At the PBEsol level, LaIrGa5 (P4/mmm) (constrained to the LaCoGa5 lattice) shows an average DOS within approximately ±0.2 eV of the Fermi level of 0.294 states/eV per atom.
According to r2SCAN, CsGeTeS2 (P1) has a static dielectric constant κ of 8.2.
According to PET-MAD-S 1.6+D3(BJ) (machine-learned potential), FrLiHgS2 (I-4m2) has a modulus of rigidity (Hill average) of 19.01 GPa, an isotropic Young's modulus in the Voigt–Reuss–Hill (VRH) scheme of 46.44 GPa, an elastic stiffness constant C11 of 59.34 GPa, an elastic stiffness constant C12 of 7.93 GPa, an elastic stiffness constant C13 of 15.49 GPa and an elastic stiffness constant C33 of 53.50 GPa.
According to PBEsol, HfZr2Ru3Fe3Si3 (Imm2) has a B0 of 231 GPa.
At the LDA level, stannite Cu2ZnSiTe4 (at a pressure of 6 GPa) shows a volume per atom of 23.2 A^3/atom.
At the rVV10 level, TaPt2S3Te3 (Cm) shows a B0 of 44 GPa.
At the PBEsol level, Rh2Ni4AlGe5 (I4/mmm) shows a softest optical mode frequency at q = 0 (negative if unstable) of -43.33 cm^-1.
According to PET-OMat-S (machine-learned potential), Sc6IrRu3Tl2 (I4mm) has a volume per atom of 18.8 A^3/atom.
According to PET-OMAD-S (machine-learned potential), Li4BaBi2 (R-3m) has a B0 of 27 GPa.
According to DD-RSH-CAM, BaBi2ZrO6 (R-3) has a calculated minimum direct energy gap of 5.027 eV.
At the LDA level, In2Ga3PAs4 (R3m) shows a volume per atom of 23.8 A^3/atom.
According to r2SCAN, AuGa4AlSb6 (P3m1) has a softest optical mode frequency at q = 0 (negative if unstable) of 23.23 cm^-1.